Calculated properties

Na2MgNpS4 (space group P2/m) by r2SCAN → Mg–S nearest-neighbor distance 2.65 angstrom, Np–S nearest-neighbor distance 2.65 angstrom, Na–S nearest-neighbor distance 2.87 angstrom
FeIr<sub>6</sub>Ga (space group P4/mmm) by r2SCAN → imaginary dielectric function ε<sub>2</sub> (interband only) at 0.5 eV 144, imaginary dielectric function ε<sub>2</sub> (interband only) at 0.75 eV 68, imaginary dielectric function ε<sub>2</sub> (interband only) at 1 eV 53, imaginary dielectric function ε<sub>2</sub> (interband only) at 1.25 eV 56, imaginary dielectric function ε<sub>2</sub> (interband only) at 1.5 eV 49, imaginary dielectric function ε<sub>2</sub> (interband only) at 2 eV 43